r²SCAN+rVV10 gives tetragonal Ba₇AgBi₂O₂ in I4/mmm a calculated bandgap energy of 0.00 eV.

HSE06 predicts that monoclinic Na₂Tl₃AgCl₆ in C2/m has a calculated bandgap energy of 3.50 eV.

HSE06 gives monoclinic Sr₃CaNb₂O₉ in P2₁/c a calculated bandgap energy of 4.73 eV.

r²SCAN+rVV10 predicts that monoclinic C₁₃H₁₃NO₄ in C2 has a calculated bandgap energy of 3.02 eV.

r²SCAN+rVV10 predicts that monoclinic Rb₂Ce₂PuS₆ in C2/m has a calculated bandgap energy of 0.00 eV.

HSE06 gives trigonal PbGaTeO₆ in P-31c a calculated bandgap energy of 0.00 eV.

HSE06 gives monoclinic Y₇PS₅ in C2/m a calculated bandgap energy of 0.00 eV.

HSE06 predicts that orthorhombic InV₂O₅ in Cmcm has a calculated bandgap energy of 0.00 eV.